crystal & space group & system & method & remark & result & experiment \\
\hline
(100)-oriented θ-aluminum(III) oxide surface & C2/m & film 5.8 angstroms in thickness & HSE06@PBE & - & ionization potential 8.4 eV & - \\
In2GaNSb2 & I-4m2 & - & CHGNet 0.3.0 (machine-learned potential) & - & volume 26 Å³ per atom & - \\
HfZrN$_2$Cl$_2$ & R3m & - & DFT (LDA) & - & calculated band gap 1.9 eV & - \\
CuNi$_3$Zn$_4$ & I4/mmm & Ag$_{\mathrm{Ni}}$ (next to 4 Ni and 8 Zn), biaxial ε$_∥$ = +1.6% on (001), 8.33% Ag & DFT-PBEsol & - & lattice constant a 5.351 Å; lattice constant c 6.697 Å; mean distance from the doped site to its 12 nearest neighbours 2.639 Å; change in volume per atom 1.733 % & - \\
Ta6Ni16Si7 & Fm-3m & Bi substituting for Si (site 1 of 2), 1 in 7 & DFT-PBE & doubtful: it includes the strain energy of another functional's geometry & substitution energy 5.2 eV & - \\
hafnium indium carbide MAX phase & - & - & DFT-PBEsol & - & density of states within about 0.4 eV of the Fermi level 0.278 states/eV per atom & - \\
CdHgS2 & R3m & (11-20) surface, 6.2 Å film & HSE06@PBE & - & calculated smallest direct gap 2.156 eV & - \\
(11-20)-oriented Al$_2$NP surface & R3m & film 8.7 angstroms in thickness & DFT-PBE & - & mean distance to the nearest neighbour 1.997 Å; distance between the film's outermost nuclei 8.038 Å; shortest distance between two atoms 1.826 Å & - \\
half-Heusler MnCoSb & F-43m & (110) surface, 8.2 Å film & DFT-PBE & - & net magnetic moment 1.0 μB per atom & - \\
PbTiCl$_6$ & R3 & 2D sheet, 1-layer slab & HSE03 & doubtful & electron affinity 5.3 eV & - \\
cubic calcium difluoride & - & O$_{\mathrm{F}}$, 1 out of 16 & optB88-vdW & - & net spin moment of the cell 1 μB; largest spin moment on one atom 0.866 μB & - \\
PtGeO3 & Cc & - & DFT-PBEsol & - & formation energy -0.8 eV per atom & - \\
PtTe & R-3m & Br$_{\mathrm{Te}}$, 1 out of 14 & rev-vdW-DF2 & - & density of states within about 0.4 eV of the Fermi level 0.462 states/eV per atom & - \\
(010)-oriented Ge$_2$BiSbTe$_5$ surface & Cm & film 12.1 angstroms in thickness & HSE06@PBE & doubtful & calculated band gap 1.0 eV & - \\
Cd$_6$Zn$_3$HgSe$_2$Te$_8$ & C2 & - & DFT-PBE & doubtful: it relaxed to a cell whose proportions differ from the given one's by over 8% & mean electron effective mass 0.04 electron masses & - \\
Au4Ag & C2/m & (001) surface, 18.4 Å film & PBE+D3 & - & calculated band gap 0.0 eV & - \\
(0001)-oriented alpha-quartz silicon(IV) oxide surface & - & film 9.2 angstroms in thickness & DFT-PBEsol & doubtful: it includes the strain energy of another functional's geometry & surface energy 2.4 J/m² & SiO2 (quartz, P3121): mean surface energy = 0.78 J/m² (powder) \\
WMoSe$_4$ & Pmmn & 2D sheet, 1-layer slab & DFT-PBEsol & doubtful: it includes the strain energy of another functional's geometry & formation energy -0.6 eV per atom & - \\
B20 NiSi & P213 & (001) surface, 4.5 Å film & DFT-PBE & - & work function 4.7 eV & NiSi (Pnma): work function = 4.84 eV \\
Ge$_6$TeS$_5$ & - & 2D sheet & DFT-PBE & - & mean distance to the nearest neighbour 2.451 Å; height between the outermost atoms 2.850 Å; lattice constant a 5.926 Å; lattice constant b 8.701 Å; mean distance from Te to its 3 nearest neighbours 2.802 Å; mean distance from S to its 3 nearest neighbours 2.454 Å & - \\
Si (elemental silicon) & - & 2D sheet & DFT-PBE & - & mean in-plane Young's modulus of the sheet 71.01 N/m & - \\
(010)-oriented HfZrSi$_2$ surface & P2$_1$/m & film 7.6 angstroms in thickness & PW91 & - & density of states within about 0.2 eV of the Fermi level 0.468 states/eV per atom & - \\
NbP (niobium monophosphide) & I4$_1$md & (110) slab, film 5.9 angstroms in thickness & DFT-r2SCAN & - & surface energy 2.3 J/m² & - \\
rutile hafnium(IV) oxide & P4$_2$/mnm & - & DFT-PBEsol & - & lattice constant a 4.839 Å; lattice constant c 3.215 Å; density 9.286 g/cm³; mean distance to the nearest neighbour 2.087 Å; shortest distance between two atoms 2.087 Å & HfO2 (phase not stated): density = 10 g/cm³ \\